HSE06 predicts that C on O's site next to interstitial H in α-Al2O3 (R-3c) (charge 0, spin 1/2, about C1 symmetry, nucleus: Al with 5 O at 1.83 to 2.04 Å and 1 C at 2.08 Å, 2.08 Å from the atom with the most spin) (remark: the isotropic part lacks core polarization) has a principal ²⁷Al hyperfine value (smallest in size) of 62.8 MHz, a principal ²⁷Al hyperfine value (middle in size) of 62.9 MHz and a principal ²⁷Al hyperfine value (largest in size) of 94.0 MHz. HSE06 gives the V_Al-C_N complex in AlN (charge -1, spin 1/2, about Cs symmetry, nucleus: Al with 4 N at 1.86 to 1.89 Å, 1.89 Å from the atom with the most spin) (remark: this charge is never the stable one; the isotropic part lacks core polarization) a principal ²⁷Al hyperfine value (smallest in size) of -22.3 MHz, a principal ²⁷Al hyperfine value (middle in size) of -25.5 MHz and a principal ²⁷Al hyperfine value (largest in size) of -25.9 MHz. HSE06 predicts that the V_O-Al_Hf complex in monoclinic HfO₂ (charge +2, spin 1/2, on the O site with 3 Hf at a mean 2.08 Å, about C1 symmetry, nucleus: Al with 5 O at 1.85 to 1.91 Å, part of the defect, 1.86 Å from the atom with the most spin) (remark: the isotropic part lacks core polarization) has a principal ²⁷Al hyperfine value (smallest in size) of -26.2 MHz, a principal ²⁷Al hyperfine value (middle in size) of -29.6 MHz and a principal ²⁷Al hyperfine value (largest in size) of -30.3 MHz. HSE06 gives Al_Si in tetragonal HfSiO₄ (I4₁/amd, tetragonal) (charge +1, spin 1, about C2 symmetry, nucleus: Al with 4 O at 1.68 to 1.79 Å, part of the defect, 1.79 Å from the atom with the most spin) (remark: a lower, rearranged state exists; the isotropic part lacks core polarization) a principal ²⁷Al hyperfine value (smallest in size) of -20.7 MHz, a principal ²⁷Al hyperfine value (middle in size) of -22.5 MHz and a principal ²⁷Al hyperfine value (largest in size) of -23.8 MHz. HSE06 predicts that the N_Si-Al_Si complex in Si (charge -1, spin 1/2, about Cs symmetry, nucleus: Al with 1 N at 1.95 Å and 3 Si at 2.45 to 2.50 Å, part of the defect, 3.67 Å from the atom with the most spin) (remark: the isotropic part lacks core polarization) has a principal ²⁷Al hyperfine value (smallest in size) of -4.15 MHz, a principal ²⁷Al hyperfine value (middle in size) of -5.48 MHz and a principal ²⁷Al hyperfine value (largest in size) of -6.18 MHz. HSE06 predicts that Al on Ga's site next to interstitial N in wurtzite GaN (P63mc) (charge +2, spin 1/2, about C1 symmetry, nucleus: Al with 4 N at 1.84 to 1.91 Å, part of the defect, 1.91 Å from the atom with the most spin) (remark: the isotropic part lacks core polarization) has a principal ²⁷Al hyperfine value (smallest in size) of 2.86 MHz, a principal ²⁷Al hyperfine value (middle in size) of 3.17 MHz and a principal ²⁷Al hyperfine value (largest in size) of 12.5 MHz.